DFT results

Formula, Space group, Theory, Remark, Energy of mixing from InAl3O6 and InGa3O6 in the R3 structure [meV/atom]
InAlGa2O6, R3, PBE+D3(BJ), doubtful: it includes the strain energy of another functional's geometry, 2.237
Al2GaInO6, R3, PBE, doubtful: it includes the strain energy of another functional's geometry, 11.46